First-principles data

alpha-cristobalite SiO2 (101) surface carrying 4.9 × 10¹⁴ single silanols/cm², band of the Si-O stretch of OH bonded to Si (mixed with the motion of the slab's own bonds; the higher in wavenumber of 2 such; one mode per cell) at the reacting site before the step Al-O-H* + HfCl4 → Al-O-HfCl3* + HCl (earlier: AlMe3 monomer binds at O-H and loses Me as CH4, then H2O replaces the grafted group's Me with OH, releasing CH4 (twice)), in-plane cell area of 1.6 nm²; DFT (PBEsol) (remark: not checked against measurements); absolute IR intensity A per cell (E-field perpendicular to the surface): 19 km/mol